Computed values

| formula | symmetry | case | method | remark | result |
|---|---|---|---|---|---|
| gaseous InCl(NH2)2 | - | - | PBE0-D3(BJ) | - | total dipole moment 3.49 D; orbital energy of the HOMO -7.43 eV; calculated HOMO–LUMO gap 5.86 eV; E<sub>ZPE</sub> 134.7 kJ/mol; S° at T = 298 K 357 J/(mol K); harmonic wavenumber of the most intense infrared absorption 456 cm^-1 |
| B<sub>4</sub>C | Cm | Cr<sub>i</sub> center, with the pure elements as reservoirs | r2SCAN with HSE06 band edges | a lower state may be missing; not checked against measurements | formation energy (E<sub>F</sub> = E<sub>g</sub>/2) 4.83 eV; most stable charge state with the Fermi level at midgap 0.00 e |
| melt-quenched amorphous InGaZnO<sub>4</sub> (quench rate 270 K/ps) | - | O atom (neighbours Ga at 1.90 Å (which has 4 O), Ga at 1.95 Å (4 O), Zn at 2.09 Å (4 O), In at 2.27 Å (2 O); 2.98 Å from the defect) at an O vacancy holding one H (charge -1; as H on metal; the missing O was bonded to 2 In and 2 Zn; nearest metals Zn at 1.7 Å, Zn at 1.9 Å, In at 2.7 Å, In at 2.7 Å and Ga at 3.2 Å) | HSE06 ΔSCF on r2SCAN geometries | not checked against measurements; a learned potential made the glass; metals trap two of the electrons, and in HSE06 such forms are almost never as stable as charge +1; includes a lasting rearrangement of the glass; without the cell's charged background, about 0.2 eV higher per unit of positive charge | ΔBE(O 1s) relative to the O mean in the defect-free film 0.81 eV |
| BCl<sub>2</sub> on clean Cu(111) | - | coverage 1.14 per nm², intact | r2SCAN+rVV10 | a lower site may have been missed | substrate deformation energy E<sub>def</sub>,sub 0.03 eV; E(adsorbate in adsorbed geometry) − E(relaxed free adsorbate) 0.24 eV; interaction term of the adsorption energy, with adsorbate and surface in their deformed geometries -2.83 eV; E<sub>c</sub>^nl contribution to E<sub>ads</sub> -0.33 eV; adsorption-induced change in zero-point energy 0.02 eV; highest harmonic wavenumber of the adsorbate 705 cm^-1 |
| intermetallic RuAl | Pm-3m | Al_Ru-V_Ru pair | DFT-r2SCAN | this method missed its lab check on diffusion in compounds; uses lower magnetic states in which it wasn't relaxed | migration energy ΔE<sub>m</sub> 2.36 eV; sum of defect formation energy and migration barrier, stoichiometric crystal at 300 °C 4.66 eV |
| the gas-phase dissociative electron attachment e⁻ + Se(NMe2) → Se⁻ + NMe2 | - | - | CCSD(T)//ωB97X-D3(BJ) | not checked against measurements | thermodynamic threshold energy at 0 K 0.49 eV |
| amorphous In-Ga-Zn oxide (In:Ga:Zn = 2:1:2) | - | O atom (neighbours Ga at 1.80 Å (which has 4 O), Zn at 1.91 Å (4 O), Zn at 1.94 Å (4 O); 3.54 Å from the defect) at an O vacancy (charge +2; the missing O was bonded to 1 In and 3 Zn; nearest metals Zn at 1.8 Å, Zn at 2.7 Å, In at 3.1 Å, Zn at 3.5 Å and Ga at 3.6 Å) | LAK on r2SCAN geometries | such values missed their lab check; a learned potential made the glass; includes a lasting rearrangement of the glass; the sign means little, as η is near 1 | ¹⁷O C_Q -4.37 MHz; asymmetry η<sub>Q</sub> of the quadrupole coupling tensor 0.89 |
| Σ9 [1-10] (771)/(-5-57) ATGB in fcc Ir | - | - | RPBE | not checked against measurements; may depend on the cell's size | ideal work of separation 3.60 J m⁻² |
| perovskite-type SrHfO<sub>3</sub> | - | (001) film at -3% biaxial strain, space group I4/mcm, pseudocubic axes a ≤ b, single domain at 0 K and fixed strain | r2SCAN+rVV10 with PBEsol's Born charges and ε∞ | not checked against measurements | large-signal out-of-plane permittivity over ±1 MV/cm 27.6; change in out-of-plane polarization from 0 to 1 MV/cm 2.36 μC/cm²; energy-storage density W at 1 MV/cm normal to the film 1.17 J/cm³ |
| O_i defect in amorphous Ga-Zn oxide, cation ratio Ga:Zn = 5:1 | - | at a site where it rests at charge 0 as a peroxide ion, with O bonded to Ga at 2.06 Å, Ga at 2.07 Å, and O bonded to Ga at 1.93 Å, Ga at 2.06 Å, Fermi level at the conduction band minimum, against ½O2 | DD-PBE0 | a learned potential made the glass; not checked against measurements, and a related check on crystals missed; a single hole may be bound too weakly; one site in one model | ΔE<sub>f</sub> (charge -1) -0.84 eV |
| gas-phase insertion reaction of SiCl<sub>2</sub> with BBr<sub>3</sub> giving BBr<sub>2</sub>SiBrCl<sub>2</sub> | - | - | ωB97M-V//ωB97X-D3(BJ) | - | reaction enthalpy ΔH<sub>r</sub> (298 K) -145.2 kJ/mol; ΔG<sub>r</sub> at 1 bar and 100 °C -86.5 kJ/mol; ΔG<sub>r</sub> at 1 bar and 200 °C -69.7 kJ/mol; ΔG<sub>r</sub> at 1 bar and 300 °C -52.8 kJ/mol; ΔG<sub>r</sub> at 1 bar and 400 °C -36.0 kJ/mol |
| alpha-Al<sub>2</sub>O<sub>3</sub> | R-3c | Ru<sub>Al</sub> center, net spin 0 μB at charge -1 and 1 μB at charge -2 | DD-r2SCAN | one charge is never the lowest (negative U); the carrier changes its orbital on the way; such barriers missed their lab check, and real ones can be far lower | Marcus barrier for electron capture in charge state -1 0.03 eV |
| cubic Y<sub>2</sub>O<sub>3</sub> | Ia-3 | Vac<sub>Y</sub> center, charge +2, spin 3/2, on the Y site with 6 O at a mean 2.28 Å, about C2 symmetry, nucleus: O with 3 Y at 2.17 to 2.23 Å, 3.13 Å from the atom with the most spin, mean of 2 alike | r2SCAN on HSE06 geometries | the state is in doubt; the ground state is unsure | quadrupolar coupling constant χ of oxygen-17 1.48 MHz; Voronoi atomic spin population ρ 0.103 electrons |
| amorphous SnO<sub>2</sub> network | - | reaction Sn-O + HF → Sn-F + H-O of one molecule with one Sn-O bond, at one 2.05 Å bond picked as typical, with the attacked Sn bonded to 6 O, and the leaving O to 3 Sn at angles of 102° and 130° to the bond | r2SCAN+rVV10 | a learned potential made the glass; other bonds change too; the molecule falls apart with no barrier; the attacked bond doesn't fully break | change in zero-point energy on reaction (from the free molecule and the empty glass) 0.12 eV |
| formation of the SiHFI⁺/F⁻ ion pair in electron collisions with free SiHF<sub>2</sub>I molecules | - | - | ωB97M-V//ωB97X-D3(BJ) | not checked against measurements | thermodynamic threshold energy at 0 K 11.00 eV |
| bare Ru(0001) | - | reaction Hf(NMe2)4 → C8H23HfN4* + H* (by C-H scission; Hf(NMe2)4 = tetrakis(dimethylamido)hafnium) at a full inhibitor layer of benzaldehyde (bound by benzaldehyde → C7H5O* + ½ H2; 2.5 per nm²), less one molecule per cell,, 1.57 nm² cell | r2SCAN+rVV10 | - | transition-state Bader charge of the reacting Ru atom 0.09 e; transition-state Bader charge of the reacting C atom 0.15 e; transition-state Bader charge of the reacting H atom -0.06 e |